First-principles data

Calculations on a single W adatom on a pseudomorphic W bilayer on the Mo(110) surface with r²SCAN+rVV10 (remark: the added element's arrangement is assumed) yield a shortest adatom–W bond length at the saddle point of the hop with the lowest activation energy of 2.39 Å, a h$_{TS}$ of the easiest hop (zero at the clean surface's outermost atom) of 1.88 Å, a q$_{Bader}$(TS), lowest-barrier hop of -0.15 e and a size of the adatom's Hirshfeld spin moment at the activated state of the easiest hop of 0.00 Bohr magnetons.
With ωB97M-V//ωB97X-D3(BJ), we obtain for the gas-phase dissociative electron attachment e⁻ + InCl2(Me-amd) → InCl(Me-amd) + Cl⁻ (Me-amd: N,N'-dimethylacetamidinato) (remark: not checked against measurements) a thermochemical threshold at 0 K of 0.49 eV.
Calculations on the reaction O(surface) + 2 HF(g) → 2 F(surface) + H2O(g) on initially bare α-quartz SiO2(0001), closed by siloxane bridges, after replacing 2.8 O per nm² by 2 F each (1.44 nm² cell) with RPBE//r²SCAN+rVV10 (remark: not checked against measurements; a rebuilt layer, which a real surface needn't reach) yield a mean ΔE$_{rxn}$ from zero up to this coverage of -1.28 eV and an average ΔE of reaction over the coverage range from 1.4 per nm² to the present coverage of -0.86 eV.
With HSE06, we obtain for Si-site Ti in β-silicon nitride (charge -2, spin 1, about Cs symmetry, nucleus: Si with 4 N at 1.72 to 1.74 Å, 4.66 Å from the atom with the most spin) (remark: the isotropic part lacks core polarization) a ²⁹Si A-tensor principal component of least magnitude of -11.4 MHz, a median-magnitude eigenvalue of A(²⁹Si) of -11.5 MHz and a largest-magnitude principal value of the ²⁹Si hyperfine tensor of -13.5 MHz.
Calculations on the reaction O-H* + Ru(EtCp)2 → O-Ru(EtCp)* + EtCpH (Ru(EtCp)2 = bis(ethylcyclopentadienyl)ruthenium) at a full inhibitor layer of butanal (bound by butanal + H* → C4H9O*; 3.0 per nm²) on hydroxylated m-ZrO$_{2}$($\bar{1}$11), bridging OH coverage 4.5 nm⁻² (1.33 nm² supercell, gas pressure 10 Pa) with transition-state theory on r²SCAN+rVV10 (remark: not checked against measurements; from a constrained structure, not a true saddle; with estimated vibrations) yield a log10 A (s⁻¹), reaction from the adsorbed state, 250 °C of 12.5 and a log10 of the rate constant from the adsorbed state in s⁻¹ at 250 °C of -24.7.
Calculations on one impact of a neutral 4 eV Xe atom on clean Pt(111) (incident axis tilted 45° from the surface normal, two top-layer Pt atoms 0.44 and 1.89 Å off axis, slab T = 0 K, at the time step of largest force on the projectile) with RPBE on r²SCAN geometries (remark: not checked against measurements; one trajectory, not a mean) yield a potential energy relative to the slab at rest and the projectile at infinity of 2.24 eV.
Calculations on a perovskite BaTiO$_{3}$ supercell of 8 formula units with 1 Ti replaced by Al and another 1 by Ta (minimum-energy configuration among those sampled, fully optimized, Cm symmetry, a ≤ b ≤ c in pseudocubic notation) with r²SCAN+rVV10 (remark: not checked against measurements; includes local shifts around the defects) yield a site-averaged Ti polar displacement δ$_{a}$ of 0.061 Å, an average Ti polar off-centering along b of 0.061 Å and a mean polar off-centring of titanium along the c axis of 0.104 Å.
With B2GP-PLYP-D3(BJ)//ωB97X-D3(BJ), we obtain for the gas-phase dissociative electron attachment e⁻ + BMe2(OAc) → BMe2 + OAc⁻ (remark: not checked against measurements) a thermochemical threshold at 0 K of 2.44 eV.
With rev-vdW-DF2, we obtain for the surface reaction NbI$_{2}$_ads + H_ads → NbI_ads + HI_ads on Si-terminated NbSi$_{2}$(10$\bar{1}$2) (remark: this method missed its lab check; the surface itself rearranges; a lower path, on which other bonds change too, may exist) an energy barrier measured from the isolated adsorbed reactants of 2.51 eV.
With rev-vdW-DF2 on r²SCAN+rVV10 geometries, we obtain for single Cr atom on freestanding 1T-PtSe$_{2}$ monolayer with one Se vacancy in the top Se layer (remark: the same calculation in r2SCAN+rVV10 missed its lab check) a transition-state energy for penetration relative to the free atom of -1.56 eV and an energy at the through-sheet saddle point with respect to an adatom on the defect-free sheet of 0.08 eV.
Calculations on a C atom (bonded to H and 2 C; one of 5 alike) of intact adsorbed benzaldehyde on amorphous HfO$_{2}$ with a surface OH density of 6.7 nm⁻² (areal coverage of 0.84 per square nanometer) with HSE06 ΔSCF on r²SCAN+rVV10 geometries (remark: its lab check passed, but had no case like this; one small patch, and a learned potential made the glass; less sure, as electrons probably drifted into a level that the hole pulls down) yield an E$_{B}$(C 1s) (adsorbate-free surface E$_{vac}$ = 0, calibrated to one experimental line) of 290.11 eV.
With r²SCAN+rVV10, we obtain for the reaction C2H5* → H* + C2H4(g) (β-hydride elimination; the group's β H atom goes to a surface As atom that is bonded to its site) at the two atoms of one dimer (As-C2H5 and bare As) on otherwise clean GaAs(001)-c(4×4)β (the dimer is the middle one of its block, 1.28 nm² cell) (remark: the saddle covers only part of the step) a transition-state interatomic distance of the H–As bond made in the reaction of 1.73 Å, a R(C-H) in the transition-state geometry, bond broken of 1.52 Å, a transition-state interatomic distance of the As–C bond broken in the reaction, smaller of two values of 3.96 Å, a R(As-C) in the transition-state geometry, longer of the two bonds broken of 4.05 Å and a lower bound on the imaginary frequency of the transition state of 1043 cm-1.
Calculations on perovskite SrTiO3 with 4 Ca for Sr in 8 formula units (one quasi-random cell, stress-free, space group Pmm2) with r²SCAN+rVV10 (remark: not checked against measurements) yield a largest oxygen shift from the ideal position of 0.38 Å.
Calculations on Ru(cyclo[CH2CHCHCHCHCH]) adsorbed on Al-terminated RuAl(100) with rev-vdW-DF2 yield a minimum bond length from adsorbed-species ruthenium to surface aluminum of 2.50 Å, a nearest-neighbor distance from adsorbate Ru to surface Ru of 2.96 Å, a max. Ru-C bond length (adsorbate) of 2.31 Å and a length of the longest C-C bond within the adsorbed species of 1.52 Å.
Calculations on interstitial F in RhAl [Pm-3m] with RPBE (remark: not checked against measurements) yield a ΔE$_{f}$ relative to the most stable F site (Rh-rich limit set by E$_{f}$ = 0 for a native defect) of 1.35 eV, a ΔE$_{f}$ relative to the most stable F site (Al-rich limit set by E$_{f}$ = 0 for a native defect) of 2.58 eV and a formation energy relative to the most stable F site, at the midpoint of the chemical potential range of 1.82 eV.
Calculations on an F atom (in C2F3O2; bonded to C; accepting an H bond from O; one of 3 alike) of the adsorbed product of the step OH* + CF3COOH → O2CCF3* + H2O on hydroxylated α-Al$_{2}$O$_{3}$(0001) termination with 15.3 μ-OH/nm² (areal coverage of 0.73 per square nanometer) with PBEsol ΔSCF on r²SCAN+rVV10 geometries (remark: not checked against measurements; the product may have lower forms) yield a F 1s core-level shift with respect to C-bound F in gaseous CF$_{3}$COOH of -2.07 eV.